DFT results

BN (boron nitride) [F-43m], Ti substituting for B (Ti(B)), net magnetization 0 μB (q = +1), 1 μB (q = 0) / DFT (r2SCAN) / mass-weighted displacement ΔQ between the charge states (+1/0): 0.49 amu^½ Å / largest displacement of an atom between the charge states (+1/0): 0.04 Å
monoclinic HfO2 [P21/c], C on O's site next to Si on Hf's site, on the O site with 3 Hf neighbours at a mean 2.08 Å, net spin 1 μB at charge +3 and 0 μB at charge +2 / DFT (r2SCAN) (remark: it has rearranged away from the named sites) / mass-weighted displacement ΔQ between the charge states (+3/+2): 2.64 amu^½ Å / largest displacement of an atom between the charge states (+3/+2): 0.26 Å
an As vacancy near the interface of Al2O3 on cation-terminated In0.5Ga0.5As(001), 4.9 Å into the In0.5Ga0.5As from interface 1, the upper cation-terminated (001) face of In0.5Ga0.5As against Al2O3, at a site bonded to 2 Ga + 2 In / hybrid DFT (HSE06) (remark: one site in one model; one charge is only metastable; includes a wider rearrangement of the stack; not converged with the cell's size; this method missed its lab check; includes rebonding) / mass-weighted displacement ΔQ between the charge states (+3/+1): 19.8 amu^½ Å
alpha-alumina [R-3c], Pt substituting for Al (Pt(Al)), net magnetization 2 μB (q = -1), 1 μB (q = -2) / DD-r2SCAN (remark: one charge is never the lowest (negative U)) / mass-weighted displacement ΔQ between the charge states (-1/-2): 7.73 amu^½ Å / largest displacement of an atom between the charge states (-1/-2): 0.52 Å
Si (silicon), In-Ga pair (In(Si)–Ga(Si)), net magnetization 0 μB (q = 0), 1 μB (q = -1) / hybrid DFT (HSE06) / mass-weighted displacement ΔQ between the charge states (0/-1): 2.41 amu^½ Å / largest displacement of an atom between the charge states (0/-1): 0.17 Å
interstitial O at the interface between SiO2 and Si0.5Ge0.5(001) strained to the Si lattice, 0.8 Å inside the Si0.5Ge0.5 from interface no. 2, bonded to 2 Si for the 0 charge state, to 2 Si for the -2 charge state / hybrid DFT (HSE06) (remark: one site in one model; one charge is only metastable; the defect moves or rebonds away from this site; not converged with the cell's size; its depth differs with its charge; this method missed its lab check; includes rebonding) / mass-weighted displacement ΔQ between the charge states (0/-2): 14.4 amu^½ Å
β-gallium oxide [C2/m], K substituting for Ga (K(Ga)), Ga site surrounded by 6 O atoms averaging 2.00 Å away, m_tot(q = -1) = 1 μB, m_tot(q = -2) = 0 μB / hybrid DFT (HSE06) (remark: one charge is never the lowest (negative U)) / mass-weighted displacement ΔQ between the charge states (-1/-2): 2.51 amu^½ Å / largest displacement of an atom between the charge states (-1/-2): 0.17 Å
cubic Y2O3 [Ia-3], F on O's site, net spin 1 μB at charge 0 and 0 μB at charge -1, in a metastable form at charge 0 / DFT (r2SCAN) (remark: it has rearranged away from the named sites) / mass-weighted displacement ΔQ between the charge states (0/-1): 1.88 amu^½ Å / largest displacement of an atom between the charge states (0/-1): 0.15 Å